First-principles data

Q: What does GGA-PBE give for ordered Ge0.25Si0.75O2 (Immm)?
A: The energy relative to the Cmmm order is 2.957 meV/atom.

Task: estimate the GGA-PBE result for ordered Ge0.75Si0.25O2 (Immm).
Answer: energy relative to the Cmmm order 3.997 meV/atom